* amorphous TiO₂ with 4.1 OH per 100 Å² of surface, tetrakis(dimethylamido)hafnium adsorbed on a full inhibitor layer of acetic acid (bound by AcOH + OH* → C2H3O2* + H2O; 4.1 per nm²), supercell area of 1.46 nm²: optB88-vdW//r²SCAN+rVV10 (remark: not checked against measurements; one patch of a glass that a learned potential made) ΔE_ads for the molecularly adsorbed state (negative = stable) -1.20 eV
* monoclinic ZrO₂ (P2₁/c), native zirconium interstitial (Zrᵢ), charge +3, spin 1/2, about C1 symmetry, nucleus: Zr with 7 O at 2.01 to 2.26 Å, 2.96 Å from the atom with the most spin: HSE06 (remark: hardly checked against measurements for such a metal; much of the isotropic part may be the PAW potential's error; the isotropic part is numerically unsure by about 3 MHz; the orbital term is left out, and may be large; the isotropic part lacks core polarization) zirconium-91 principal hyperfine coupling (smallest in magnitude) 2.50 MHz, A(⁹¹Zr) principal value (middle in magnitude) 5.48 MHz, A(⁹¹Zr) principal value (largest in magnitude) 6.56 MHz
* hydroxylated α-Al₂O₃(0001) with a bridging OH density of 15.3 nm⁻², band of the bend of OH bonded to two Al (the 3rd highest in wavenumber of 3 such; one mode per cell) at the reacting site before the step O-H* + HfCl4 → O-HfCl3* + HCl, simulation cell of 1.4 nm²: r²SCAN+rVV10 (remark: not checked against measurements; less sure, as it couples to atoms that were held) infrared intensity I⊥ (per cell, field perpendicular to the surface plane) 2.2 km/mol
* wurtzite Al0.67Sc0.33N with Ga on 25% of the cation sites, stress-free, one quasi-random Al20Sc16Ga12N48 cell: r²SCAN+rVV10 density ρ 4.064 g/cc, effective polar phonon frequency perpendicular to the c axis 584 cm^-1, effective polar phonon frequency parallel to c 483 cm^-1
* 45° (-2 0 1)/(-9 1 2) asymmetric grain boundary in θ-CuAl₂: RPBE (remark: not checked against measurements) grain-boundary energy γGB 0.41 J/m²
* AlCl3 adsorbed on hydroxylated β-Ga2O3(010), with 5.8 terminal OH and 5.8 bridging OH per nm², coverage 0.73 per nm², intact: ωB97M-V//r²SCAN+rVV10 (remark: not checked against measurements; counts from the monomer, though the vapour can be largely dimers; at best metastable, as a reacted form is lower in r2SCAN+rVV10) adsorption energy (negative if bound) -2.60 eV
* SiMe2Cl2 adsorbed on bare Ge(100), with buckled dimers (p(2×2)), coverage 0.78 per nm², intact: ωB97M-V//r²SCAN+rVV10 (remark: the same calculation in r2SCAN+rVV10 missed its lab check; at best metastable, as a reacted form is lower in r2SCAN+rVV10) adsorption energy (negative if bound) -0.68 eV
* gaseous GaF2(NH2)⁺, doublet, cation of: amidodifluorogallium: ωB97X-D3(BJ) zero point energy (ZPE) 0.780 eV, lowest harmonic vibrational wavenumber 126 cm^-1, highest vibrational frequency in the harmonic approximation 3525 cm^-1
* gaseous Si2H5(NiPr2), name: (diisopropylamino)disilane: r²SCAN-D4//ωB97X-D3(BJ) (remark: this method's mean absolute error is over its lab check's limit; the ion is at best metastable) adiabatic EA -0.42 eV
* orthorhombic Ta₃N₅, arsenic-on-tantalum substitution (As_Ta), occupying 8f with 6 N neighbours at an average 2.09 Å: r²SCAN with HSE06 band edges (remark: a lower state may be missing; a further charge may be stable) lower limit of the stable charge states -2 e
* Rh (Fm-3m), substitutional palladium dopant (Pd_Rh): r²SCAN relaxation volume in a 216-site supercell 1.2 Å3, shortest defect–Rh distance 2.71 Å, QTAIM charge of the Pd defect atom -0.09 e
* CH₃CH(CH)CH₃/γ-TiAl(110) (Al-terminated): rev-vdW-DF2 (remark: this method missed its lab check) ΔEf [CH₄(g)/H₂(g) reference] 2.42 eV
* Mo((CH3)3CN)2(CH3NCH2)(N(CH3)2) adsorbed on Mo(110) precovered with 24.0 B per nm², A = 1.75 nm²: RPBE//rev-vdW-DF2 (remark: the same calculation in rev-vdW-DF2 missed its lab check on clean surfaces; the search may have missed a lower arrangement of the layer) formation energy referenced to solid Mo and gas-phase CH₄, NH₃ and H₂ 13.37 eV, adsorption energy relative to that on the clean surface (positive = destabilized) 1.35 eV
* gas-phase reaction Al(CH2CHCH2)(C2H5)2 → AlH(CH2CHCH2)(C2H5) + C2H4: CCSD(T)//PBE0-D3(BJ) (remark: the same calculation in ωB97M-V missed its lab check) ΔrH(298 K) 114.4 kJ/mol
* the gas-phase reaction MoO2Br2 + Si(NH2)4 → MoO(NHSi(NH2)3)(OH)Br2, second reactant: a molecular model of an amino group; surface modeled: silicon nitride: PW6B95-D3(BJ)//ωB97X-D3(BJ) (ωB97X-V for some structures) (remark: not checked against measurements; the new group bends back onto the metal, which a surface may not allow) ΔrH(298 K) -38.1 kJ/mol
* interstitial H in amorphous In-Ga-Zn oxide (In:Ga:Zn = 2:3:1), 174-atom sample no. 7: HSE06 + transition-state theory with r²SCAN prefactors (remark: a learned potential made the glass; the activation energy is too high, to judge by measurements) diffusion activation energy of the defect (charge state +1, 100–400 °C) 1.31 eV, log10 of the pre-exponential factor of the diffusion coefficient in cm²/s, q = +1, from 100 to 400 °C -1.4